formula & space group & theory & bulk elastic modulus [GPa] \\
\hline
HfTiCo2Sb2 & R3m & DFT-PBEsol & 156 \\